First-principles data

amorphous Mg<sub>x</sub>Ba<sub>1−x</sub>O (x = 0.6)/silicon | dielectric-dependent PBE0 (remark: a learned potential made the glass; this method failed its lab check) | calculated E<sub>g</sub> (insulator) 4.898 eV